Calculated properties

Compound	Symmetry	Functional	Remark	Energy of mixing from SiC and GeC in the Ama2 structure [meV/atom]
ordered Si₀.₅Ge₀.₅C	Ama2	optPBE-vdW	doubtful: the cell and its end members may not have kept one structure	49.82